At the DFT (r2SCAN) level, Mn3SnN [Cmcm] (remark: doubtful: it relaxed to a cell whose proportions differ from the given one's by over 8%) shows a density of states within about 0.4 eV of the Fermi level of 0.606 states/eV per atom, a spin polarisation near the Fermi level of -12.14 % and a largest spin moment on one atom of 3.380 μB. As measured, Mn3SnN (T1 tetragonal (c/a > 1)) has an ordered moment of 3.5 μB (for Mn, Mn(III) site, approximate, preliminary data, neutron diffraction). According to hybrid DFT (HSE06), a neutral Co interstitial in Sc3RuCoGa4 [P3] (27-atom cell) has a density of states within about 0.4 eV of the Fermi level of 0.367 states/eV per atom. At the DFT (PBEsol) level, V_{Nb}⁰ in NbPtPd4 [Cmmm] (36-atom supercell) (remark: doubtful: the average over energy may be far from the value at the Fermi level itself, and can even change the other way) shows a density of states within about 0.4 eV of the Fermi level of 0.774 states/eV per atom. According to DFT (PBEsol), V_{As}⁰ (9-fold site) in ScRh6As4 [P-6m2] (33-atom supercell) (remark: doubtful: the average over energy may be far from the value at the Fermi level itself, and can even change the other way) has a density of states within about 0.4 eV of the Fermi level of 0.522 states/eV per atom. At the WC level, Mo_{Nb}⁰ in NbMoO4 [I-4m2] (30-atom supercell) shows a density of states within about 0.4 eV of the Fermi level of 0.301 states/eV per atom. At the DFT (LDA) level, V_{Zr}⁰ in Zr3NO [R-3] (30-atom supercell) shows a density of states within about 0.4 eV of the Fermi level of 0.506 states/eV per atom. At the HSE12s level, Ag_{Ge} in Cu2GeS3 (copper germanium sulphide) [Imm2] (substitution level 1/5) shows a density of states within about 0.4 eV of the Fermi level of 0.253 states/eV per atom. According to r2SCAN+SOC, half-Heusler MgNiSb has a density of states within about 0.4 eV of the Fermi level of 0.466 states/eV per atom. At the DFT (PBEsol) level, SrPt4Ga2 [P42/mnm] shows a density of states within about 0.4 eV of the Fermi level of 0.383 states/eV per atom, a shear modulus (Hill average) of 60.90 GPa, a Young's modulus (Hill average) of 162.1 GPa, an elastic constant C11 of 204.8 GPa, an elastic constant C12 of 140.7 GPa and an elastic constant C13 of 123.4 GPa. At the r2SCAN+rVV10 level, Ga_{Pt} in PtPd2Al [I4/mcm] (substitution level 1/8) shows a density of states within about 0.4 eV of the Fermi level of 0.438 states/eV per atom. According to DFT (LDA), Si_{Sn}⁰ in Zr5Sn3Si [P63/mcm] (36-atom supercell) has a density of states within about 0.4 eV of the Fermi level of 0.604 states/eV per atom. According to DFT (r2SCAN), Y_{i}⁰ in Y4AuAl3 [P4/mmm] (32-atom supercell) (remark: doubtful) has a density of states within about 0.4 eV of the Fermi level of 0.617 states/eV per atom. According to MS-PBEl, Zr3AlC2 MAX phase [P63/mmc] has a density of states within about 0.4 eV of the Fermi level of 0.274 states/eV per atom. At the optB86b-vdW level, Zr3AuN [Pm-3m] shows a density of states within about 0.4 eV of the Fermi level of 0.709 states/eV per atom. According to DFT (r2SCAN), a neutral V vacancy (site 1 of 2) in V4Mo3 [R-3m] (28-atom cell) has a density of states within about 0.4 eV of the Fermi level of 0.928 states/eV per atom. According to DFT (r2SCAN), Mg2ZrIr3 [Cmmm] has a density of states within about 0.4 eV of the Fermi level of 0.264 states/eV per atom. According to hybrid DFT (HSE06), P_{S} in NpOS [P4/nmm] (substitution level 1/8) (remark: doubtful: the cells may be in different spin or electronic states, so their differences needn't come from the stated change) has a density of states within about 0.4 eV of the Fermi level of 0.248 states/eV per atom. At the SCAN+rVV10 level, YIr6Ge3Si [P-6m2] shows a density of states within about 0.4 eV of the Fermi level of 0.322 states/eV per atom. According to DFT (PBEsol), Mn_{Ti} (8-fold site) in Ti4WRu3 [P4/mmm] (substitution level 1/16) has a density of states within about 0.4 eV of the Fermi level of 0.632 states/eV per atom, a spin polarisation near the Fermi level of 13.15 %, a net spin moment of the cell of 3.37 μB and a largest spin moment on one atom of 3.120 μB. At the rev-vdW-DF2 level, TaW3Se8 [Pmm2] shows a density of states within about 0.4 eV of the Fermi level of 0.311 states/eV per atom. At the DFT (LDA) level, Nb substituting for Ta in AlB2-type TaB2 [P6/mmm] (1 in 8) shows a density of states within about 0.4 eV of the Fermi level of 0.312 states/eV per atom. At the HSE03 level, Cu3SbSe4 [I-42m] shows a density of states within about 0.4 eV of the Fermi level of 0.088 states/eV per atom. According to DFT (r2SCAN), neutral antisite Ce on the Co sublattice (10-fold site) in Ce2Fe12Co5 [R-3m] (cell size N_atoms = 38) (remark: doubtful) has a density of states within about 0.4 eV of the Fermi level of 0.953 states/eV per atom, a spin polarisation near the Fermi level of -65.24 %, a net spin moment of the cell of 70.13 μB and a largest spin moment on one atom of 2.829 μB. According to DFT (r2SCAN), Nb3Mo3Al2C4 [P3m1] has a density of states within about 0.4 eV of the Fermi level of 0.524 states/eV per atom.